Task: estimate the optB88-vdW on rev-vdW-DF2 geometries result for an ordered monolayer of the carboxylic acid C7HF5O2 (R-COOH → RCOO* + ½ H2, R = pentafluorophenyl) on clean Cu(111) (3.04 molecules per nm², 1 per cell) (remark: not checked against measurements; noisy by about 0.05 eV).
Answer: φ (uncoated substrate) 5.07 eV